Simulation summary

Within r2SCAN+rVV10, CuAuIn2Te4 [P-42m] is found to have a V/N of 31.6 Å³/atom.